DFT results

| crystal | space group | theory | second-order elastic constant C33 [GPa] | second-order elastic constant C44 [GPa] | highest Γ-point phonon frequency of the simulation cell [1/cm] | largest on-site spin moment [Bohr magnetons] | νH | polycrystalline longitudinal elastic wave velocity vl [km s⁻¹] |
|---|---|---|---|---|---|---|---|---|
| GaFe₃Sb₂ | P6/mmm | DFT (PBEsol) | 231.1 | 60.56 | 313.8 | 1.506 | 0.318 | 4.935 |